| formula | space group | system | functional | remark | surface energy [J/m2] |
|---|---|---|---|---|---|
| SrNb2O6 | Pnma | (110) surface | r²SCAN | - | 1.00 |
| Cu2TiS4 | Imma | (211) surface | r²SCAN | - | 0.49 |
| Sr3Pd2P3 | Cmcm | (041) surface | r²SCAN | - | 0.84 |
| Li2C2O4 | P2_1/c | (110) facet | r²SCAN | - | 0.33 |
| AgCd2InS4 | Cm | (31-3) facet | r2SCAN+rVV10 | - | 0.56 |
| Sc2HfN | Immm | (001) surface | r2SCAN+rVV10 | - | 1.52 |
| Ta2CrB2 | P4/mbm | (221) facet, treated as non-magnetic | r2SCAN+rVV10 | - | 4.28 |
| Tl2Cu2SnS4 | Ibam | (110) facet | r²SCAN | - | 0.22 |
| Li2B2Se5 | C2/c | (30-2) surface | r2SCAN+rVV10 | - | 0.46 |
| La3Ni4Al7 | C2/m | (001) facet, treated as non-magnetic | r2SCAN+rVV10 | perhaps lowered by a distortion | 1.38 |
| Pr3SiS2 | Immm | (001) facet | r2SCAN+rVV10 | - | 1.07 |
| KAu2Bi4 | P4_2/mnm | (211) facet | r2SCAN+rVV10 | perhaps lowered by a distortion | 0.49 |
| Tl3SiTe3 | P-1 | (11-1) facet | r2SCAN+rVV10 | - | 0.32 |
| InGa15Ge8S8 | C2 | (100) facet | r²SCAN | - | 0.73 |
| pyrophanite (MnTiO3) | R-3 | (10-14) facet | r2SCAN+U | - | 0.98 |
| Hf2Ni7 | C2/m | (011) facet, treated as non-magnetic | r²SCAN | - | 2.59 |
| Mn3Fe3Ga2 | Pmmm | (001) facet | r²SCAN | - | 1.86 |
| ordered Mg1.5Zn1.5Ga4 | Immm | (012) facet | r²SCAN | perhaps lowered by a distortion | 0.71 |
| Zr4BN3 | Pm-3m | (100) facet | r2SCAN+rVV10 | - | 1.83 |
| ordered GeTe0.2Se0.8 | C2/m | (201) facet | r2SCAN+rVV10 | perhaps lowered by a distortion | 0.33 |
| Ag2CdSnTe4 | I-42m | (102) facet | r2SCAN+rVV10 | - | 0.41 |
| Ag2CdSnTe2Se2 | P1 | (010) facet | r²SCAN | - | 0.27 |
| Y5Si2Te2 | Cmce | (100) facet | r²SCAN | - | 0.43 |
| Cu2ZnSnSeS3 | P1 | (01-1) facet | r²SCAN | - | 0.45 |
| Zn16Ge15SiO48 | R3 | (0001) facet | r²SCAN | - | 0.61 |
| ScMgIn | P6_3/mmc | (10-12) facet | r²SCAN | - | 1.14 |
| MgZn2-type ZrTc2 | - | (11-22) facet | GGA-PBEsol | - | 2.79 |
| Ba2YAg5S6 | C2/m | (001) facet | r2SCAN+rVV10 | may be polar | 0.81 |
| Ta6Mo5Fe | Immm | (101) facet | r²SCAN | - | 3.12 |
| Hf2NiGa3 | Cm | (31-1) facet, treated as non-magnetic | r²SCAN | - | 1.68 |
| CuSbS3 | R-3 | (0001) surface | r²SCAN | - | 0.05 |
| Hf6PtAl2 | P-62m | (10-10) facet | r²SCAN | - | 2.04 |